DFT results

compound  space group  system  functional  remark  result
tetragonal lanthanum vanadate  -  Dy substituting for La (Dy_La), in the growth that favours it most  r2SCAN with HSE06 band edges  -  defect formation energy of the 0 charge state for E_F at the valence band edge 0.38 eV
AgNO3  R3c  Na on Ag's site, in equilibrium with the phases into which the crystal would decompose  r2SCAN with HSE06 band edges  -  defect formation energy of the 0 charge state for E_F at the valence band edge -0.01 eV
CuGa2AsTe2  I-4m2  Cu-on-Ga antisite (Cu_Ga), in the growth that favours it most  r2SCAN+rVV10 with HSE06 band edges  further charges may be stable  defect formation energy of the 0 charge state for E_F at the valence band edge 0.68 eV; defect formation energy of the -1 charge state for E_F at the valence band edge 0.75 eV; defect formation energy of the -2 charge state for E_F at the valence band edge 1.09 eV
barium zinc fluoride (BaZnF4)  Cmc21  vacancy on the Zn sublattice (V_Zn), in the growth that favours it most  r2SCAN with HSE06 band edges  further charges may be stable  defect formation energy of the -1 charge state for E_F at the valence band edge 3.02 eV; defect formation energy of the -2 charge state for E_F at the valence band edge 5.31 eV